DFT results

Formula  Symmetry  Functional  Result
Nd2ThS5  Pnma  r2SCAN  formation energy -2.37 eV/atom
ZnIn4  I4/m  r2SCAN  width of hyperbolic range 0.00 eV; mean interband ε2 from 800 to 2500 nm 41